double perovskite CoFeLa2O6 [No. 148] by r2SCAN+rVV10 → largest spin moment on one atom 3.884 μB
hexagonal Au3Yb7 [No. 186], point defect Ca(Yb) (site 1 of 3), 1 out of 28 by DFT-r2SCAN (remark: doubtful) → density of states within about 0.4 eV of the Fermi level 6.349 states/eV per atom
monoclinic FeNa2O4Tl [No. 10], neutral point defect V(O) (6-fold site), supercell size: 32 atoms by DFT-HSE06 → computed widest gap near the Fermi level 2.475 eV, computed gap between filled and empty levels 2.475 eV, net spin moment of the cell 0.000 μB, largest spin moment on one atom 4.132 μB
orthorhombic Ag2GeSTe2 [No. 36], (010) face, film 3.6 angstroms in thickness by DFT-HSE06 → ionization potential 5.75 eV
orthorhombic Ca3MgS4 [No. 65] by DFT-r2SCAN → volume 21.8 Å³/atom
Fe4Ir, slab model of the (110) surface, roughly 9 Å in thickness, a {310} face of the cubic parent, outermost iron substituted with ruthenium by GAM → magnetic moment 2.20 μB/atom
cubic Ni4PdTi [No. 216], neutral point defect Ti(Pd), 24-atom cell, chemical potentials of the pure elements by MACE-MPA-0 (machine-learned potential) → formation energy -0.73 eV
hexagonal Ba3Bi2Na3P [No. 189] by r2SCAN-L → hole mass (harmonic mean over directions) 0.269 m_e